VNi8B2 in C2/m
functional: r2SCAN meta-GGA
mean atoms-in-molecules (AIM) charge on V: 1.12 e
mean atoms-in-molecules (AIM) charge on Ni: -0.08 e
mean atoms-in-molecules (AIM) charge on B: -0.25 e

Cu3 Sc1 Y1 in Cmcm, no. 63
functional: r2SCAN meta-GGA
mean atoms-in-molecules (AIM) charge on Y: 1.68 e
mean atoms-in-molecules (AIM) charge on Sc: 1.48 e
mean atoms-in-molecules (AIM) charge on Cu: -1.05 e

Cu1 Mg1 Sc4 in P4/mmm, no. 123
functional: r2SCAN meta-GGA
mean atoms-in-molecules (AIM) charge on Mg: -0.72 e
mean atoms-in-molecules (AIM) charge on Cu: -1.77 e

Cu1 Ga3 In1 in P21/m, no. 11
functional: r2SCAN meta-GGA
mean atoms-in-molecules (AIM) charge on Cu: -0.40 e
mean atoms-in-molecules (AIM) charge on In: 0.26 e
mean atoms-in-molecules (AIM) charge on Ga: 0.05 e